DFT (r2SCAN) run on V3W3Ge2 [R32], (10-10) surface, 7.9 Å film finished: computed bandgap energy = 0.00 eV
DFT (r2SCAN) run on monoclinic WAs₂ (tungsten diarsenide) [C2/m], Pt_W defect, 16.7% Pt finished: electronic DOS in a window of about ±0.4 eV centered on the Fermi energy = 0.391 states/eV per atom
PET-OMat-S (machine-learned potential) run on rhombohedral TaS₂ (tantalum disulfide) [R-3m], Mg_Ta defect, 1 in 8 (remark: doubtful: it includes the strain energy of another functional's geometry) finished: ΔE_sub = 0.55 eV
rVV10 run on monoclinic S₅Se₅Sn₄Ta [Cm], 2D sheet, 2 layers (remark: doubtful) finished: workfunction = 5.60 eV
SCAN+rVV10 run on monoclinic GdO₁₂Sc₄Y₃ [Pm] finished: maximum site-projected spin moment = 6.836 μ_B
mBEEF run on tetragonal HgSnTe₄Tl₂(100) surface [I-42m], 4.2 Å film (remark: doubtful: it includes the strain energy of another functional's geometry) finished: surface energy σ = 0.14 J m-2
PBEsol+D3 run on rhombohedral Cs₄CuRbSb₂(11-20) surface [R-3m], 12.7 Å film finished: VBM depth below vacuum = 1.31 eV
DFT (LDA) run on Y8Ge5Sn [I-4], Sb substituting for Ge (site 1 of 2), 1 in 10 finished: electronic DOS in a window of about ±0.4 eV centered on the Fermi energy = 0.556 states/eV per atom
MACE-MPA-0 (machine-learned potential) run on orthorhombic CdHg₂STe₃Zn [Amm2] finished: mean atomic volume = 32.4 Å³ per atom
WC run on rhombohedral CoGa₄LaRh₂(11-20) surface [R-3m], 10.4 Å film finished: electronic DOS in a window of about ±0.2 eV centered on the Fermi energy = 0.601 states/eV per atom
BEEF-vdW run on tetragonal BaGe₃Pt(100) surface [I4mm], 9.1 Å film (remark: doubtful) finished: electronic DOS in a window of about ±0.2 eV centered on the Fermi energy = 0.401 states/eV per atom
DFT (LDA) run on tetragonal Ca₂InPd(110) surface [P4/mmm], 9.9 Å film finished: electronic DOS in a window of about ±0.2 eV centered on the Fermi energy = 0.511 states/eV per atom